Simulation summary

- Hg2SSe (P3m1), -1% biaxial strain in the (0001) plane: GGA-PBE lowest optical phonon at the zone centre (negative if imaginary) 20.82 cm⁻¹
- CaBaF2Cl2 (P4mm, no. 99), -0.8% uniaxial deformation along [001]: GGA-PBEsol calculated smallest direct gap 4.896 eV
- Al2PAs (P-4m2, no. 115), in the Ga2PAs lattice: rSCAN calculated band gap 1.53 eV
- Cs2Ni4O7 (cesium nickel oxide) (P-31m, no. 162): r2SCAN meta-GGA largest spin moment on one atom 1.800 μB
- In3Ga2AlP6 (indium gallium aluminum phosphide) (P3m1, no. 156), (0001) plane strained biaxially by +2.4%: PET-MAD-S 1.6+D3(BJ) (machine-learned potential) volume 23.5 Å³ per atom
- In2GaN3 (indium gallium nitride) (Imm2, no. 44): PET-MAD-S 1.6 (machine-learned potential) elastic Debye temperature 439.9 K
- TiVP2 (Imm2), +0.8% biaxial strain in the (010) plane: GGA-PBE density of states within about 0.2 eV of the Fermi level 0.896 states/eV per atom, mean Fermi velocity 1.823 10⁵ m/s, spin polarisation near the Fermi level -20.92 %, largest spin moment on one atom 0.192 μB, energy relative to the unstrained cell 0.902 meV/atom, mean in-plane stress, positive in tension 1.695 GPa
- Ti4ZnGeC2 (P-6m2): GGA-PBEsol density of states within about 0.2 eV of the Fermi level 0.507 states/eV per atom
- HfSnSi2O8 (Immm): GGA-PBE hole mass (harmonic mean over directions) 1.607 m_e
- Sb3In2GaSe6Te3, sheet: HSE06 hybrid DFT calculated smallest direct gap 1.133 eV
- Nb2S5 (niobium sulfide) (I4/mmm, no. 139), at a pressure of 4 GPa: PET-OMat-S (machine-learned potential) volume 31.8 Å³ per atom
- Sr2ZrTiO6 (strontium zirconium titanium oxide) (I4/m, no. 87), (110) plane strained biaxially by -3%: GGA-PBE (remark: doubtful) mean electron mass 0.80 electron masses